r2SCAN+rVV10 predicts that V2UO6 [P-31m] has a V_avg (vs. Li, lower cutoff 0.05 V) of 0.72 V, a lithium storage capacity with a lower cutoff voltage of 0.05 V of 738 mAh/g and a volume change on Li uptake down to 0.05 V of 84 %.